Sc3RuGa2Al3 [P-62m] by SG4 → E_form -0.67 eV per atom
CrTiSiN(11-20) surface [R3m], d_slab = 8.7 Å by HSE → D(E) averaged from about 0.2 eV below to about 0.2 eV above EF 0.302 states/eV per atom, spin polarisation of the electronic states near the Fermi level -3.56 %, largest local magnetic moment (spin contribution) 2.997 μ_B
PtS [P42/mmc], Ca substituting for Pt, 1 in 16 by SevenNet-l3i5 (machine-learned potential) → substitution energy -2.52 eV
Sc2Hf3NbN6 [C2/m], Sc_Hf^× center (site 2 of 2), 36-site supercell by HSE → D(E) averaged from about 0.4 eV below to about 0.4 eV above EF 0.214 states/eV per atom
RuCoNi2(11-20) surface [P-6m2], d_slab = 5.1 Å by GGA-PBEsol → mean nearest-neighbour distance 2.386 angstrom, separation of the film's two opposite outermost atomic planes 3.700 angstrom, shortest interatomic distance d_min 2.331 angstrom
In5P2AsSb2 [Cm], Si substituting for P, 1 in 6 by GGA-PBEsol (remark: doubtful) → substitution energy 1.21 eV
Y5Ru4Ni [P4/mmm] by r²SCAN+rVV10 → mean atomic volume 19.2 A^3/atom
Ca2PtAu [P21/m], (010) surface, 8.8 Å film by HSE (remark: doubtful: it includes the strain energy of another functional's geometry) → surface energy σ 0.82 J/m²
Au2HgO4 [I4_1/a] by r²SCAN → mean atomic volume 13.3 A^3/atom
Hf5ZrC3N3 [P3m1], neutral C-on-N antisite (site 2 of 3), 36-atom cell by r²SCAN → D(E) averaged from about 0.4 eV below to about 0.4 eV above EF 0.200 states/eV per atom
delta1-molybdenum mononitride, Mg_Mo center, substitution level 1/27 by HSE → D(E) averaged from about 0.4 eV below to about 0.4 eV above EF 0.419 states/eV per atom
V5Cu [Cmmm] by GGA-PBEsol (remark: without LO-TO splitting) → top zone-centre optical mode 295 cm⁻¹
ZrNiGa(10-10) surface [P-62m], d_slab = 5.9 Å by HSE → computed band gap 0.00 eV
LaPtSn [P31m], Sb_Sn center, substitution level 1/9 by optB88-vdW → D(E) averaged from about 0.4 eV below to about 0.4 eV above EF 0.460 states/eV per atom
NaLi2Nb3Rh3In3 [Imm2] by HSE → E_form -0.37 eV per atom
Ag2Sn3Se8 [C2/m], (110) surface, 13.0 Å film by r²SCAN → ionization potential 5.45 eV